A free-standing 0.44 nm thick (10-10) film of Pt2Al3 (P-3m1) (4 atomic layers, both faces Al-terminated) was studied in RPBE on rescaled r2SCAN geometries (remark: this method missed its lab check on elements' work functions), where its electron work function equals 4.03 eV.
Within ωB97X-D3(BJ), the saddle point for the gas-phase NiCl2 + SiHCl3 → Ni(SiCl3)Cl + HCl silylation reaction (reaction path with spin multiplicity 3) is found to have an interatomic distance R(H-Cl) of the incipient bond of 1.49 Å and a Mayer bond order of the incipient H···Cl bond of 0.51.
Within PBEsol, Er-doped, O-deficient tetragonal Hf0.5Zr0.5O2 (P42/nmc) with Er on 6.25% of cation sites and compensating vacancies on 1.56% of O sites (Hf15Zr15Er2O63 SQS supercell, one configuration, matched to the polar phase's (111) plane at 0% biaxial strain, own lowest-energy orientation) (remark: the same calculation in r2SCAN+rVV10 missed its lab check) is found to have a total energy relative to the ferroelectric orthorhombic (Pca2_1) film of 20.9 meV per formula unit.
Interstitial Ni in WO3 (P21/c) was studied in r²SCAN (remark: this charge state isn't settled), where its Bader charge on Ni for defect charge state q = +4 equals 1.55 e, its Bader charge on Ni for defect charge state q = +3 equals 1.40 e, its Bader charge on Ni for defect charge state q = +2 equals 1.35 e and its Bader charge on Ni for defect charge state q = 0 equals 1.32 e.